Calculated properties

Compound, Space group, Case, expt., Theory, Result
InBNAs, "P3m1, No. 156", lattice fixed to that of GaBNAs, -, LAK, average DOS within approximately ±0.4 eV of the Fermi level 0.232 states/eV per atom
In₆PAs₃Sb₂, "P3m1, No. 156", under biaxial strain of +2.4% in the (0001) plane, -, PBEsol, average DOS within approximately ±0.4 eV of the Fermi level 0.518 states/eV per atom
ordered Ta₀.₅Nb₀.₅N, "P-6, No. 174", under biaxial strain of -1.6% in the (0001) plane, -, PBE, average DOS within approximately ±0.4 eV of the Fermi level 0.125 states/eV per atom
MnFeAs, "P4/nmm, No. 129", -, "ordered moment = 3.6 μB (for Mn, neutron diffraction)", PBE, average DOS within approximately ±0.4 eV of the Fermi level 0.753 states/eV per atom; maximum local spin moment 3.200 μB